Calculated properties

According to DFT-r2SCAN, Mn substituting for Si at the coincidence interface of B20 CoSi(001) with Ti-terminated TiN(111) (one solute atom per 1.15 nm², matched at 6:15 surface cells, rotated by 0°, TiN strained by 1.5% and -2.4%) (remark: this method missed its lab check; an idealized interface, with no sites tried inside the TiN; r2SCAN probably overstates its magnetism; the host has moments that may be an artifact; the interface was relaxed in a higher electronic state; the conductor would break within itself first) has a Δ(2γ_int) per solute atom in the Rice-Wang model, solute on the TiN fracture surface (negative = embrittling) of 2.39 eV and a shift in the work of separation per unit interface area due to segregation, for cleavage leaving the solute on TiN of 0.33 J/m^2. At the DFT-PBEsol level, Cl substituting for Ru at the coincidence interface of RuAl(110) with O-terminated α-quartz SiO2(0001) (one solute atom per 1.26 nm², matched at 10:6 surface cells, rotated by 0°, SiO2 strained by 1.1% and -1%) (remark: the same calculation in r2SCAN missed its lab check; an idealized interface, with no sites tried inside the SiO2; the partner has distorted; the interface was relaxed in a higher electronic state; the conductor would break within itself first; the fracture surfaces are metastable; the bare oxygen-rich face may have a lower form) shows a Δ(2γ_int) per solute atom in the Rice-Wang model, solute on the RuAl fracture surface (negative = embrittling) of -0.10 eV.